Computed values

rhombohedral Au<sub>2</sub>Hf<sub>3</sub>N<sub>6</sub>Zr<sub>4</sub> [R-3m] by r2SCAN -> computed band gap 0.0 eV
trigonal Al<sub>6</sub>C<sub>10</sub>Ca<sub>2</sub>Hf<sub>5</sub>Na [P-3m1] by r2SCAN -> computed band gap 0.0 eV